Simulation summary

## NbC in P63/mmc, (10-10) surface, 5.4 Å film
r²SCAN results
DOS within ~0.2 eV of E_F: 0.409 states/eV per atom

## ZnSnO3 in C2/m
PBE results
cell volume per atom: 14.2 Å³/atom